DFT results

When Sn(101) on MgB2(10-11) is calculated with r2SCAN+rVV10, the work of separation (WoS) is 1.46 J m⁻², the shortest nearest-neighbor distance across the interface is 2.36 angstrom and the contact potential difference V_CPD is 0.423 eV.